With PBEsol, we obtain for YNi2Cu4 (space group I4/mmm) (remark: without LO-TO splitting) a highest zone-center phonon of 293 cm-1.
With PET-OMat-S (machine-learned potential), we obtain for MgZr3Co2 (space group P4/mmm) (remark: without LO-TO splitting) a highest zone-center phonon of 239 cm-1.
Calculations on ZrNbRuC (space group P-6m2) with PBEsol (remark: without LO-TO splitting) yield a highest zone-center phonon of 597 cm-1.
Calculations on VMoF6 (space group R-3) with PET-OMat-S (machine-learned potential) (remark: without LO-TO splitting) yield a highest zone-center phonon of 589 cm-1.
With PET-OMat-S (machine-learned potential), we obtain for Ir4CoAl5 (space group P4/mmm) (remark: without LO-TO splitting) a highest zone-center phonon of 430 cm-1.
Calculations on Ag2Nb3Se6Te (space group Amm2) with MACE-MPA-0 (machine-learned potential) (remark: without LO-TO splitting) yield a highest zone-center phonon of 298 cm-1.
With rVV10, we obtain for TaSnSe4 (space group C2/m) (remark: without LO-TO splitting) a highest zone-center phonon of 200 cm-1.
With PBEsol, we obtain for Ba2Au2SnAs (space group P-6m2) (remark: without LO-TO splitting) a highest zone-center phonon of 170 cm-1.
With PET-OMat-S+D3(BJ) (machine-learned potential), we obtain for Mg2MnSe3 (space group Imm2) (remark: not the ground state; without LO-TO splitting) a highest zone-center phonon of 293 cm-1.
Calculations on Ac2S2Te (space group P-3m1) with PET-MAD-S 1.6+D3(BJ) (machine-learned potential) (remark: without LO-TO splitting) yield a highest zone-center phonon of 230 cm-1.
With rVV10, we obtain for MnCoTe2 (space group P-4m2) (remark: doubtful; without LO-TO splitting) a highest zone-center phonon of 258 cm-1.
With PBEsol, we obtain for MgScHf (space group P4/nmm) (remark: without LO-TO splitting) a highest zone-center phonon of 250 cm-1.
With PET-MAD-S 1.6 (machine-learned potential), we obtain for MgTl2Cl4 (space group C2/m) (remark: without LO-TO splitting) a highest zone-center phonon of 280 cm-1.
With PET-OMat-S (machine-learned potential), we obtain for TaNbNi2Al4 (space group Cm) (remark: without LO-TO splitting) a highest zone-center phonon of 369 cm-1.
With PBEsol, we obtain for Pt4AuCu (space group P4/mmm) (remark: without LO-TO splitting) a highest zone-center phonon of 233 cm-1.
Calculations on Hf2Ta2C3 (space group C2/m) with PET-OMAD-S (machine-learned potential) (remark: without LO-TO splitting) yield a highest zone-center phonon of 683 cm-1.
Calculations on TiTa4Mo5 (space group P4/mmm) with EAM (force field) (remark: without LO-TO splitting) yield a highest zone-center phonon of 243 cm-1.
With PET-OMat-S (machine-learned potential), we obtain for Pd8Cu (space group I4/mmm) (remark: without LO-TO splitting) a highest zone-center phonon of 194 cm-1.
Calculations on HfZr2TiN4 (space group C2/m) with PBEsol (remark: without LO-TO splitting) yield a highest zone-center phonon of 574 cm-1.
Calculations on RbMgSb (space group P4/nmm) with LDA (remark: without LO-TO splitting) yield a highest zone-center phonon of 264 cm-1.
With PBEsol, we obtain for PbSnSSe (space group R-3m) (remark: without LO-TO splitting) a highest zone-center phonon of 224 cm-1.
With PBEsol, we obtain for Ta2MoCo (space group P4/mmm) (remark: without LO-TO splitting) a highest zone-center phonon of 252 cm-1.
With PBEsol, we obtain for Y2FeGa6 (space group Fm-3m) (remark: without LO-TO splitting) a highest zone-center phonon of 268 cm-1.
Calculations on MnFe3Co3 (space group R3m) with MACE-MPA-0 (machine-learned potential) (remark: without LO-TO splitting) yield a highest zone-center phonon of 219 cm-1.
With r2SCAN, we obtain for Fe3B2 (space group P4/mbm) (remark: doubtful; without LO-TO splitting) a highest zone-center phonon of 735 cm-1.
Calculations on Hf3Co2Cu (space group P4/mmm) with PBEsol (remark: without LO-TO splitting) yield a highest zone-center phonon of 191 cm-1.
With EAM (force field), we obtain for TaW6 (space group I4/mmm) (remark: without LO-TO splitting) a highest zone-center phonon of 194 cm-1.
With EAM (force field), we obtain for Ta5Mo2 (space group C2/m) (remark: without LO-TO splitting) a highest zone-center phonon of 205 cm-1.
With PBEsol, we obtain for BaNiSnGe2 (space group I4mm) (remark: without LO-TO splitting) a highest zone-center phonon of 207 cm-1.
Calculations on Ti4NiZn (space group P4/mmm) with PET-OMat-S (machine-learned potential) (remark: without LO-TO splitting) yield a highest zone-center phonon of 280 cm-1.
With PBEsol, we obtain for SrPd4Si2 (space group P42/mnm) (remark: without LO-TO splitting) a highest zone-center phonon of 319 cm-1.
With PET-OMat-S (machine-learned potential), we obtain for Mg4ZnSe5 (space group I-4m2) (remark: without LO-TO splitting) a highest zone-center phonon of 329 cm-1.